Computed values

* Ti₄O₅ in I4/m: AM05 electronic DOS in a window of about ±0.4 eV centered on the Fermi energy 0.503 states/eV per atom
* ordered Hf₁.₅Zr₀.₅Pd in P4mm: r2SCAN average volume per atom 19.4 Å³ per atom
* ordered Zr₀.₅Ti₀.₅NiGe₂ in P4mm, germanium-site bismuth (Bi_Ge) (site 1 of 3), 1 out of 16: LDA (remark: doubtful: it includes the strain energy of another functional's geometry) substitution energy 1.59 eV
* Ti₂WCu₄Al(010) in P2₁/m, film 5.0 angstroms in thickness: AM05 work function 3.43 eV
* Ni₂SnS₄ in Fd3̄m: r2SCAN+rVV10 average volume per atom 17.9 Å³ per atom
* ordered W₀.₅Mo₀.₅STe in P2/m, sheet, layer count 3: HSE06+D3 mean NN distance 2.495 Å, height difference Δz between the highest and lowest atoms 16.75 Å, mean interlayer spacing ⟨d⟩ 6.697 Å
* ordered Sn₃Te₁.₅Se₀.₅S₂ in P1: PBEsol average volume per atom 27.8 Å³ per atom
* IrRh(110) in Pmmn, film 8.8 angstroms in thickness: LDA electronic DOS in a window of about ±0.2 eV centered on the Fermi energy 1.302 states/eV per atom
* tantalum dihydride (TaH₂), (111) film, thickness ≈ 10 Å, N substituted for the outermost H: HSE12 (remark: doubtful: the average over energy may be far from the value at the Fermi level itself, and can even change the other way) electronic DOS in a window of about ±0.2 eV centered on the Fermi energy 0.327 states/eV per atom
* CaZn₇O₈ in P3m1, zinc-site lithium (Li_Zn) (site 1 of 3), with 14.3% lithium: HSE06 (remark: doubtful: the moment doesn't fit the electron count, so bands are partly filled on this k-mesh) calculated max. energy gap near EF 2.898 eV, calculated HOMO-LUMO gap 0.000 eV, cell spin magnetic moment 0.833 Bohr magnetons, largest on-site spin moment 0.131 Bohr magnetons
* fluorite-type CoSi2 in Fm-3m: SCAN+rVV10 electronic DOS in a window of about ±0.4 eV centered on the Fermi energy 0.351 states/eV per atom
* Ir₇NiSn₂Ge₂ in Cm: PBEsol enthalpy of formation -0.06 eV atom⁻¹